## NiLi2O6I [R3]
HISS results
maximum atom-resolved spin moment: 1.303 μ_B

## orthorhombic ZrCaO3 [Pnma], Ti on the Ca site (Ti_Ca), 1 in 8
HSE06 results
calculated maximum gap around the Fermi energy: 3.439 eV
calculated HOMO-LUMO gap: 1.862 eV
net spin magnetisation per cell: 2 μ_B
maximum atom-resolved spin moment: 1.454 μ_B